Simulation summary

At the r2SCAN+rVV10 level, AuCdNaO2 (space group No. 12) shows a magnetization M of 0.00 μ_B/atom.